First-principles data

Crystal  Symmetry  Functional  Result
ZrTaAlC  P-3m1  r2SCAN  states at Fermi level with spin-orbit coupling 0.34 per eV per atom; cohesive energy with spin-orbit coupling 6.72 eV/atom
orthorhombic Sc₃Fe₄Si₄  Immm, #71  r2SCAN  log moment slope with log volume 1.22; hydrostatic bulk modulus 121 GPa